Simulation summary

1. NbV₂MoTe₈ (space group No. 25): r2SCAN+rVV10 magnetization M 0.10 μB per atom
2. Ca₃ZnMnO₆ (space group No. 167): r2SCAN+U magnetization M 0.00 μB per atom